Q: What does r²SCAN give for ZnTiHf₂N (space group P4/mmm, No. 123)?
A: The n(N 2p) per atom summed over filled states is 4.1 and the E_F-referenced center of mass of the occupied N 2p partial DOS is -5.69 eV.

Q: What does r²SCAN give for Ca2PtH4 (space group Pmmn)?
A: The n(Pt 5d) per atom summed over filled states is 9.2, the centre of gravity of the occupied Pt 5d states with respect to the top of the valence band is -3.52 eV, the n(H 1s) per atom summed over filled states is 1.4 and the centre of gravity of the occupied H 1s states with respect to the top of the valence band is -4.68 eV.

Task: estimate the r²SCAN result for Hf3NiIr2Al3 (space group P-62m).
Answer: n(Hf 5d) per atom summed over filled states 3.0, E_F-referenced center of mass of the occupied Hf 5d partial DOS -2.89 eV, n(Ni 3d) per atom summed over filled states 8.9, E_F-referenced center of mass of the occupied Ni 3d partial DOS -2.25 eV, n(Ir 5d) per atom summed over filled states 7.9 and E_F-referenced center of mass of the occupied Ir 5d partial DOS -3.37 eV

Task: estimate the r²SCAN+U+rVV10 result for MnNa₃K₃I₈ (space group R3̄m, No. 166).
Answer: n(K 3p) per atom summed over filled states 6.0, centre of gravity of the occupied K 3p states with respect to the top of the valence band -12.79 eV, n(Mn 3d) per atom summed over filled states 5.2, centre of gravity of the occupied Mn 3d states with respect to the top of the valence band -3.59 eV, n(I 5p) per atom summed over filled states 5.7 and centre of gravity of the occupied I 5p states with respect to the top of the valence band -1.21 eV

Q: What does r²SCAN give for RbCO₂F (space group P2₁/m, No. 11)?
A: The n(F 2p) per atom summed over filled states is 5.5 and the centre of gravity of the occupied F 2p states with respect to the top of the valence band is -3.95 eV.

Q: What does r²SCAN give for Hf2Pt9Sb (space group P4/mmm)?
A: The n(Sb 5p) per atom summed over filled states is 3.2 and the E_F-referenced center of mass of the occupied Sb 5p partial DOS is -5.77 eV.

Q: What does r²SCAN give for K₂ZrI₆O₁₈ (space group R3̄, No. 148)?
A: The n(K 3p) per atom summed over filled states is 6.0, the centre of gravity of the occupied K 3p states with respect to the top of the valence band is -10.94 eV, the n(Zr 4d) per atom summed over filled states is 1.8, the centre of gravity of the occupied Zr 4d states with respect to the top of the valence band is -3.62 eV, the n(I 5p) per atom summed over filled states is 2.2 and the centre of gravity of the occupied I 5p states with respect to the top of the valence band is -4.98 eV.

Task: estimate the r²SCAN+rVV10 result for C₁₀H₁₁ClO₂ (space group P1̄, No. 2).
Answer: n(Cl 3p) per atom summed over filled states 5.2 and centre of gravity of the occupied Cl 3p states with respect to the top of the valence band -2.39 eV